| Compound | Space group | Case | Theory | Remark | Surface energy [J m⁻²] |
|---|---|---|---|---|---|
| NaLaTi2O6 | Cmmm | (001) surface | DFT-r2SCAN | - | 1.10 |
| (001) As₇GeSi₈V₈ surface | P4mm, #99 | - | DFT-r2SCAN | - | 1.07 |
| Sr-Cu-Al compound SrCu₂Al₂ | I4/mmm, #139 | (110) face | DFT-r2SCAN | - | 1.10 |
| Tm-Pd-Ga compound Tm₃Pd₃Ga₈ | Immm, #71 | (001) face | DFT-r2SCAN | - | 1.31 |
| (0001) CN₂SrZr₂ surface | P-3m1, #164 | - | DFT-r2SCAN | - | 1.56 |
| (001) Al₃As₂KS₂ surface | I-4m2, #119 | - | r²SCAN+rVV10 | - | 0.46 |
| (601) AsB₅P₄ surface | C222₁, #20 | - | r²SCAN+rVV10 | may be polar | 2.29 |
| cesium aluminum oxide Cs₃AlO₃ | C2/m, #12 | (110) face | DFT-r2SCAN | perhaps lowered by a distortion | 0.25 |
| cobalt nickel silicide Co₃NiSi₄ | P1, #1 | (001) face, spin polarisation off | DFT-r2SCAN | - | 1.46 |
| FeAu6HgBi4Sb12 | R-3 | (10-11) surface | DFT-r2SCAN | perhaps lowered by a distortion | 0.47 |
| Lu-Ni-Al compound LuNi₂Al₃ | P6/mmm, #191 | (21-30) face, spin polarisation off | DFT-r2SCAN | - | 1.76 |
| silver magnesium gallium selenide AgMgGaSe₃ | Cm, #8 | (010) face | r²SCAN+rVV10 | - | 0.45 |
| cobalt nickel silicide Co₇NiSi₁₆ | Fm-3m, #225 | (331) face, spin polarisation off | DFT-r2SCAN | - | 1.89 |
| yttrium disilicide (YSi₂) | P6/mmm, #191 | (21-30) face | DFT (LDA) | - | 0.87 |
| (110) Al₂GeMgP₄ surface | Pmn2₁, #31 | - | DFT-r2SCAN | - | 0.83 |
| Pt5InSi | P4/mmm | (113) surface | DFT-r2SCAN | - | 1.73 |